Q: What does r2SCAN meta-GGA give for the vacancy–Be complex (Vac_O–Be_Ga) in monoclinic gallium oxide (charge +1, on the O site with 3 Ga at 1.84 to 1.94 Å and the Ga site with 4 O at 1.84 to 1.87 Å, atom: Be with 3 O at 1.56 to 1.58 Å, part of the defect)?
A: The Bader charge of Be (ground state) is 1.72 e.